DFT results

Calculations on HfMnRh2 in Fm-3m with PBEsol yield a ΔH_f of -0.55 eV atom⁻¹.